First-principles data

compound & space group & theory & lattice constant a [Å] & lattice constant c [Å] \\
\hline
Lu5Sn3 & P6_3/mcm, no. 193 & DFT-PBEsol & 8.653 & 6.283 \\